Simulation summary

At the r2SCAN+rVV10 level, MgAl2F8 (C222) (remark: without LO-TO splitting) shows a highest phonon wavenumber at q = 0 (without LO–TO splitting) of 702 1/cm.